Computed values

Q: What does hybrid DFT (HSE06) give for a vanadium interstitial defect in α-germanium (at the measured lattice, charge +2, spin 3/2, about Td symmetry, nucleus: Ge with 4 Ge at 2.44 to 2.52 Å and 1 V at 2.58 Å, 2.58 Å from the atom with the most spin, mean of 4 alike) (remark: the isotropic part lacks core polarization)?
A: The principal ⁷³Ge hyperfine value (smallest in size) is 4.63 MHz, the principal ⁷³Ge hyperfine value (middle in size) is 4.63 MHz and the principal ⁷³Ge hyperfine value (largest in size) is 5.39 MHz.